Crystal & Space group & Case & Functional & Remark & Change in defect formation energy at +1% strain under uniaxial stress along [110] for charge state -1, most favorable orientation, Fermi level at the VBM [meV] \\
\hline
diamond cubic Si & Fd-3m & Pt on Si's site next to interstitial H, in its lowest form at each charge & HSE06 & the spin is unsure; it may have changed its form & -133 \\